DFT results

## H diffusion along the Rh(111)/Ta-terminated WC-type TaN(0001) coincidence interface, matched at 16:13 surface cells, rotated by 13.9°, TaN strained by 1.5% and 1.5%
RPBE results
remark: the same calculation in r2SCAN missed its lab check; an idealized interface
energy difference between substitutional H and the most stable state of H there: 1.34 eV
relative energy of interstitial H, referenced to the most stable H state there: 0.00 eV

## H diffusion along the coincidence interface of Ru(0001) with Al-terminated α-Al2O3(0001), matched at 3:1 surface cells, rotated by 30°, Al2O3 strained by -1.6% and -1.6%
RPBE results
remark: the same calculation in r2SCAN missed its lab check; an idealized interface; the cell's two interfaces act on each other across the thin layer
energy difference between substitutional H and the most stable state of H there: 0.92 eV

## interfacial diffusion of H at the Cu(111)/Ti(0001) coincidence interface, matched at 4:3 surface cells, rotated by 30°, Ti strained by -0.6% and -0.6%
GGA-PBEsol results
remark: the same calculation in r2SCAN missed its lab check; an idealized interface
energy difference between substitutional H and the most stable state of H there: 0.98 eV